Within PET-OMAD-S+D3(BJ) (machine-learned potential), HfSn$_2$S$_4$Se$_2$ (Cm, No. 8) (+2.4% (001) biaxial strain) is found to have an E$_{strain}$ of 10.20 meV per atom and an average in-plane normal stress (+ tensile, − compressive) of 2.980 GPa. SrCaAu2Zn (Imm2) (-1% uniaxial strain along [001]) was studied in r2SCAN meta-GGA, where its lowest optical phonon frequency at Γ (imaginary shown as negative) equals 52.58 1/cm. Within HSE06 hybrid DFT, galena (lead sulfide) (Fm$\bar{3}$m, No. 225) is found to have a calculated direct band gap of 0.865 eV. When it is measured, the smallest direct gap is 0.41 eV (rocksalt, 300 K). the strontium gallium niobium oxide Sr$_2$GaNbO$_6$ (I4/m, No. 87) was studied in DFT-LDA, where its mean atomic volume equals 11.8 Å^3/atom. Within r2SCAN meta-GGA, YSH (P63/mmc) is found to have a formation enthalpy of -1.79 eV per atom. Within LAK, TiW$_3$ intermetallic (Immm, No. 71) is found to have a DOS within ~0.2 eV of E$_F$ of 0.725 states/eV per atom and an average v$_F$ of 4.347 10⁵ m/s. Within r2SCAN meta-GGA, Nb$_2$W$_3$C$_2$N$_3$ (P$\bar{6}$m2, No. 187) (remark: doubtful) is found to have a phonon contribution to the c-axis resistivity at 300 K of 259.5 μΩ-cm. Within WC, HfZrAg$_2$Cu$_2$Al$_2$ (P$\bar{4}$m2, No. 115) is found to have a formation enthalpy of -0.24 eV per atom. zinc-blende beryllium selenide was studied in HSE06+D3(BJ), where its calculated electronic band gap equals 3.50 eV. In experiments on it, the band gap is 4.0 eV. Within DFT (PBEsol), the rubidium barium fluoride RbBaF$_3$ (R3c, No. 161) is found to have a mean atomic volume of 23.1 Å^3/atom. YSeCl (F$\bar{4}$3m, No. 216) was studied in r2SCAN meta-GGA, where its formation enthalpy equals -2.25 eV per atom. Within DFT (PBEsol), PdSn$_2$ intermetallic (Fm$\bar{3}$m, No. 225) (remark: without LO-TO splitting) is found to have a maximum zone-center phonon frequency (no LO-TO splitting) of 143 1/cm.